## monoclinic Lu$_2$WO$_6$(101) on trigonal SiO$_2$(10$\bar{1}$0)
r2SCAN+rVV10 with HSE06 band edges results
E$_v$(Lu$_2$WO$_6$) - E$_v$(SiO$_2$): 0.273 eV
E$_c$(Lu$_2$WO$_6$) - E$_c$(SiO$_2$): -2.85 eV

## trigonal MgCl$_2$(0001) on cubic Rb$_2$TeCl$_6$(111)
r2SCAN+rVV10 with HSE06 band edges results
E$_v$(MgCl$_2$) - E$_v$(Rb$_2$TeCl$_6$): -2.53 eV
E$_c$(MgCl$_2$) - E$_c$(Rb$_2$TeCl$_6$): 1.39 eV

## cubic CaO(100) on cubic Ca$_3$SnO(100)
r2SCAN+rVV10 with HSE06 band edges results
E$_v$(CaO) - E$_v$(Ca$_3$SnO): -4.52 eV
E$_c$(CaO) - E$_c$(Ca$_3$SnO): 0.550 eV

## triclinic In$_4$Sn$_3$O$_{12}$(001) on rhombohedral Al$_2$O$_3$(0001)
r2SCAN+rVV10 with HSE06 band edges results
E$_v$(In$_4$Sn$_3$O$_{12}$) - E$_v$(Al$_2$O$_3$): -0.177 eV
E$_c$(In$_4$Sn$_3$O$_{12}$) - E$_c$(Al$_2$O$_3$): -5.59 eV

## F-43m BeTe(100) on Fm-3m BaS(100)
r2SCAN+rVV10 with HSE06 band edges results
E$_v$(BeTe) - E$_v$(BaS): 0.889 eV
E$_c$(BeTe) - E$_c$(BaS): 0.208 eV

## cubic NaCl(110) on SiO$_2$(100) [P4$_1$2$_1$2], lattice match 2
r2SCAN+rVV10 with HSE06 band edges results
E$_v$(NaCl) - E$_v$(SiO$_2$): 1.19 eV
E$_c$(NaCl) - E$_c$(SiO$_2$): 0.316 eV

## hexagonal CdS(11$\bar{2}$0) on trigonal MgCl$_2$(0001)
r2SCAN+rVV10 with HSE06 band edges results
E$_v$(CdS) - E$_v$(MgCl$_2$): 2.37 eV
E$_c$(CdS) - E$_c$(MgCl$_2$): -2.44 eV

## orthorhombic ScAlO$_3$(001) on orthorhombic GdAlO$_3$(100)
r2SCAN+rVV10 with HSE06 band edges results
remark: 4f levels left out
E$_v$(ScAlO$_3$) - E$_v$(GdAlO$_3$): 0.573 eV
E$_c$(ScAlO$_3$) - E$_c$(GdAlO$_3$): 0.272 eV

## F-43m ZnS(110) on I41/amd TiO2(101)
r2SCAN+rVV10 with HSE06 band edges results
E$_v$(ZnS) - E$_v$(TiO$_2$): 2.08 eV
E$_c$(ZnS) - E$_c$(TiO$_2$): 1.89 eV

## P-3m1 La2O3(01-11) on P42/mnm TiO2(100)
r2SCAN+rVV10 with HSE06 band edges results
E$_v$(La$_2$O$_3$) - E$_v$(TiO$_2$): 0.750 eV
E$_c$(La$_2$O$_3$) - E$_c$(TiO$_2$): 2.65 eV

## cubic CaS(100) on tetragonal Zn$_3$P$_2$(001)
r2SCAN+rVV10 with HSE06 band edges results
E$_v$(CaS) - E$_v$(Zn$_3$P$_2$): -2.89 eV
E$_c$(CaS) - E$_c$(Zn$_3$P$_2$): -0.670 eV

## Fm-3m MgSe(100) on Cmce Bi2TeO6(010)
r2SCAN+rVV10 with HSE06 band edges results
E$_v$(MgSe) - E$_v$(Bi$_2$TeO$_6$): 1.50 eV
E$_c$(MgSe) - E$_c$(Bi$_2$TeO$_6$): 1.07 eV